Calculations on gaseous HfHF2 (name: difluorohydridohafnium) with ωB97M-V//ωB97X-D3(BJ) yield a change in the cation's energy on relaxing from the neutral's geometry of -0.47 eV and a change in the anion's energy on relaxing from the neutral's geometry of 0.00 eV.